Computed values

Calculations on Rb2Eu2BiSb (P4mm) with r2SCAN+rVV10 yield a valence band effective density of states Nv at 300 K of 6.1e+21 per cm³, a separation of the two highest valence bands in the VBM spin channel of 0.00 eV and a depth of the opposite-spin valence-band top below the VBM of 0.99 eV.
With r2SCAN+U, we obtain for CaVC2O6 (No. 148) a valence band effective density of states Nv at 300 K of 1.5e+21 per cm³, a separation of the two highest valence bands in the VBM spin channel of 0.03 eV and a depth of the opposite-spin valence-band top below the VBM of 2.93 eV.
With r2SCAN+U, we obtain for Ca3Mn2Si4O14 (C2/c) a valence band effective density of states Nv at 300 K of 8.6e+20 per cm³, a separation of the two highest valence bands in the VBM spin channel of 0.00 eV and a depth of the opposite-spin valence-band top below the VBM of 0.67 eV.
Calculations on CaAgNiF6 (C2/c) with r2SCAN+U yield a valence band effective density of states Nv at 300 K of 1.1e+20 per cm³, a separation of the two highest valence bands in the VBM spin channel of 0.13 eV and a depth of the opposite-spin valence-band top below the VBM of 0.49 eV.
With r2SCAN+U, we obtain for Mn5MgO8 (No. 119) a valence band effective density of states Nv at 300 K of 3e+20 per cm³, a separation of the two highest valence bands in the VBM spin channel of 0.02 eV and a depth of the opposite-spin valence-band top below the VBM of 0.24 eV.
With r2SCAN, we obtain for AmRb6O6 (No. 148) a valence band effective density of states Nv at 300 K of 6.4e+20 per cm³, a separation of the two highest valence bands in the VBM spin channel of 0.00 eV and a depth of the opposite-spin valence-band top below the VBM of 0.95 eV.
With r2SCAN+U, we obtain for Ni5O6 (No. 12) a valence band effective density of states Nv at 300 K of 7.8e+19 per cm³, a separation of the two highest valence bands in the VBM spin channel of 0.17 eV and a depth of the opposite-spin valence-band top below the VBM of 0.22 eV.
Calculations on RuMgRbBr6 (No. 149) with r2SCAN+rVV10 yield a valence band effective density of states Nv at 300 K of 4.4e+20 per cm³, a separation of the two highest valence bands in the VBM spin channel of 0.02 eV and a depth of the opposite-spin valence-band top below the VBM of 0.27 eV.
Calculations on Ti8MgO16 (No. 1) with r2SCAN+U yield a valence band effective density of states Nv at 300 K of 1.5e+20 per cm³, a separation of the two highest valence bands in the VBM spin channel of 0.35 eV and a depth of the opposite-spin valence-band top below the VBM of 2.78 eV.
Calculations on VPuRbS4 (No. 11) with r2SCAN+rVV10 yield a valence band effective density of states Nv at 300 K of 5.5e+20 per cm³, a separation of the two highest valence bands in the VBM spin channel of 0.00 eV and a depth of the opposite-spin valence-band top below the VBM of 1.64 eV.
With r2SCAN+rVV10, we obtain for C10H13Cl3N4Ni (No. 9) a valence band effective density of states Nv at 300 K of 2.4e+20 per cm³, a separation of the two highest valence bands in the VBM spin channel of 0.00 eV and a depth of the opposite-spin valence-band top below the VBM of 0.05 eV.
With r2SCAN+rVV10, we obtain for C6H18Cl4P2Re (No. 14) a valence band effective density of states Nv at 300 K of 6.6e+20 per cm³, a separation of the two highest valence bands in the VBM spin channel of 0.00 eV and a depth of the opposite-spin valence-band top below the VBM of 0.76 eV.
With r2SCAN+U, we obtain for NpNiAc2O8 (No. 2) a valence band effective density of states Nv at 300 K of 2.5e+20 per cm³, a separation of the two highest valence bands in the VBM spin channel of 0.21 eV and a depth of the opposite-spin valence-band top below the VBM of 0.10 eV.
With r2SCAN+rVV10, we obtain for Cs2NpPu2S6 (C2/m) a valence band effective density of states Nv at 300 K of 8.1e+20 per cm³, a separation of the two highest valence bands in the VBM spin channel of 0.00 eV and a depth of the opposite-spin valence-band top below the VBM of 1.64 eV.
With r2SCAN+rVV10, we obtain for CsMgPO4·6H2O (No. 186) a valence band effective density of states Nv at 300 K of 1.7e+21 per cm³ and a splitting of the top two valence bands of 0.00 eV.
With r2SCAN+rVV10, we obtain for Cu5(NH3)4(CN)6 (P21/c) a valence band effective density of states Nv at 300 K of 4.2e+20 per cm³ and a separation of the two highest valence bands in the VBM spin channel of 0.00 eV.
With r2SCAN+U, we obtain for CrMgRbF6 (No. 74) a valence band effective density of states Nv at 300 K of 6.5e+20 per cm³, a separation of the two highest valence bands in the VBM spin channel of 0.00 eV and a depth of the opposite-spin valence-band top below the VBM of 1.78 eV.
With r2SCAN, we obtain for Pu2AcK3O9 (No. 156) a valence band effective density of states Nv at 300 K of 1.2e+21 per cm³, a separation of the two highest valence bands in the VBM spin channel of 0.01 eV and a depth of the opposite-spin valence-band top below the VBM of 0.99 eV.
Calculations on Mo2PuAgO8 (No. 82) with r2SCAN yield a valence band effective density of states Nv at 300 K of 1.8e+21 per cm³, a separation of the two highest valence bands in the VBM spin channel of 0.27 eV and a depth of the opposite-spin valence-band top below the VBM of 1.80 eV.
Calculations on FeCoTlF6 (No. 2) with r2SCAN+U yield a valence band effective density of states Nv at 300 K of 9.4e+20 per cm³, a separation of the two highest valence bands in the VBM spin channel of 0.05 eV and a depth of the opposite-spin valence-band top below the VBM of 0.01 eV.
Calculations on Fe4P6ON12 (No. 217) with r2SCAN yield a valence band effective density of states Nv at 300 K of 7.4e+20 per cm³, a separation of the two highest valence bands in the VBM spin channel of 0.00 eV and a depth of the opposite-spin valence-band top below the VBM of 0.08 eV.
Calculations on NpSrTl2F8 (No. 47) with r2SCAN yield a valence band effective density of states Nv at 300 K of 2.3e+20 per cm³, a separation of the two highest valence bands in the VBM spin channel of 0.12 eV and a depth of the opposite-spin valence-band top below the VBM of 0.97 eV.
With r2SCAN+U, we obtain for MnBaCsO4 (No. 62) a valence band effective density of states Nv at 300 K of 4.9e+20 per cm³, a separation of the two highest valence bands in the VBM spin channel of 0.00 eV and a depth of the opposite-spin valence-band top below the VBM of 1.28 eV.
With r2SCAN+U+rVV10, we obtain for CsYCoCl6 (C2) a valence band effective density of states Nv at 300 K of 4.2e+20 per cm³, a separation of the two highest valence bands in the VBM spin channel of 0.00 eV and a depth of the opposite-spin valence-band top below the VBM of 0.07 eV.